- Gd2Co2Si5Ge (No. 38): PBEsol density of states N(E) averaged over approximately EF ± 0.2 eV 0.323 states/eV per atom, degree of spin polarisation around EF -14.16 %, largest single-site spin moment (m_max) 6.921 μB